DFT results

formula, symmetry, lab value, functional, E_f [eV atom⁻¹]
orthorhombic MgO2, "Pnnm, no. 58", MgO2 (Pa-3): formation enthalpy = -148.9 kcal/mol (298 K), r2SCAN+rVV10, -1.90
Sc3NbN4, P63/mmc, -, r2SCAN, -2.03
Be2Al3As3Te2, Imm2, -, r2SCAN, -0.52
orthorhombic CuHg2AlTe4, "Pmn21, no. 31", -, r2SCAN+rVV10, -0.27
Ba2NiIrO6, I4/mmm, -, r2SCAN+U, -1.99
orthorhombic MnPdGe, "Ima2, no. 46", -, r2SCAN, -0.40
monoclinic TlTaO4, "P2/c, no. 13", -, HSE06, -1.99
cubic KBaBiSnO6, "F-43m, no. 216", -, r2SCAN, -1.84
tetragonal BaEr3Ir7Si7, "P4/nmm, no. 129", -, r2SCAN, -1.12
orthorhombic Ca3Pd4Pb13, "Pmma, no. 51", -, r2SCAN, -0.36
rhombohedral Sc8Hf2N9, "R-3m, no. 166", -, r2SCAN, -2.05
orthorhombic Ac4Be3O9, "Aem2, no. 39", -, r2SCAN, -3.34
tetragonal Zr2RuPd2Pb2, "I4/mmm, no. 139", -, r2SCAN, -0.50
orthorhombic Si5B11C5P11, "Pmm2, no. 25", -, r2SCAN+rVV10, -0.39
trigonal NaRuO3, "P-31c, no. 163", -, r2SCAN, -1.40
orthorhombic La3Pd4Sb4, "Immm, no. 71", -, r2SCAN, -1.09